Calculated properties

DFT (r2SCAN) gives Ba2Pd6ZnGa (space group C2/m) a reflectance at 450 nm of 52 %, a reflectance at 550 nm of 52 %, a reflectance at 633 nm of 49 % and a reflectance at 650 nm of 48 %.
DFT (r2SCAN) predicts that CrUS3 (space group No. 62) has a reflectance at 450 nm of 29 %, a reflectance at 550 nm of 24 %, a reflectance at 633 nm of 26 % and a reflectance at 650 nm of 26 %.
DFT (r2SCAN) predicts that Mn3Co (space group No. 123) has a reflectance at 450 nm of 57 %, a reflectance at 550 nm of 54 %, a reflectance at 633 nm of 53 % and a reflectance at 650 nm of 52 %.
DFT (r2SCAN) predicts that YCo2As2 (space group I4/mmm) has a reflectance at 450 nm of 43 %, a reflectance at 550 nm of 45 %, a reflectance at 633 nm of 47 % and a reflectance at 650 nm of 49 %.
DFT (r2SCAN) gives LaNiIn4 (space group No. 63) a reflectance at 450 nm of 58 %, a reflectance at 550 nm of 59 %, a reflectance at 633 nm of 62 % and a reflectance at 650 nm of 62 %.
DFT (r2SCAN) predicts that YZrIr4 (space group F-43m) has a reflectance at 450 nm of 70 %, a reflectance at 550 nm of 69 %, a reflectance at 633 nm of 66 % and a reflectance at 650 nm of 66 %.
DFT (r2SCAN) gives Zr6Zn23Si (space group No. 225) a reflectance at 450 nm of 52 %, a reflectance at 550 nm of 52 %, a reflectance at 633 nm of 54 % and a reflectance at 650 nm of 54 %.
DFT (r2SCAN) predicts that Co3RuSb8 (space group No. 10) has a reflectance at 450 nm of 55 %, a reflectance at 550 nm of 54 %, a reflectance at 633 nm of 50 % and a reflectance at 650 nm of 50 %.
DFT (r2SCAN) predicts that Pd5Pt6Ga (space group Immm) has a reflectance at 450 nm of 66 %, a reflectance at 550 nm of 71 %, a reflectance at 633 nm of 74 % and a reflectance at 650 nm of 74 %.
DFT (r2SCAN) predicts that La2PtSi2 (space group No. 12) has a reflectance at 450 nm of 43 %, a reflectance at 550 nm of 45 %, a reflectance at 633 nm of 48 % and a reflectance at 650 nm of 48 %.
DFT (r2SCAN) predicts that BaLa4Al5 (space group P4/mmm) has a reflectance at 450 nm of 65 %, a reflectance at 550 nm of 60 %, a reflectance at 633 nm of 59 % and a reflectance at 650 nm of 60 %.
DFT (r2SCAN) predicts that Zr3Rh2Cu (space group P4/mmm) has a reflectance at 450 nm of 30 %, a reflectance at 550 nm of 53 %, a reflectance at 633 nm of 65 % and a reflectance at 650 nm of 65 %.
DFT (r2SCAN) gives Au5Ga (space group Cmmm) a reflectance at 450 nm of 54 %, a reflectance at 550 nm of 62 %, a reflectance at 633 nm of 73 % and a reflectance at 650 nm of 75 %.
DFT (r2SCAN) gives Ag3SnSb (space group No. 11) a reflectance at 450 nm of 66 %, a reflectance at 550 nm of 72 %, a reflectance at 633 nm of 73 % and a reflectance at 650 nm of 74 %.
DFT (r2SCAN) predicts that Rh3Zn4 (space group R-3) has a reflectance at 450 nm of 52 %, a reflectance at 550 nm of 57 %, a reflectance at 633 nm of 57 % and a reflectance at 650 nm of 57 %.
DFT (r2SCAN) gives La2MgPd3Ga4 (space group P-4m2) a reflectance at 450 nm of 50 %, a reflectance at 550 nm of 54 %, a reflectance at 633 nm of 60 % and a reflectance at 650 nm of 61 %.